ordered Ga0.375Al0.625N (space group P1, no. 1), P1 chemical order, 50% hetero-pairs
functional: r2SCAN
energy relative to the Pm ordering with 50% unlike pairs: -3.257 meV/atom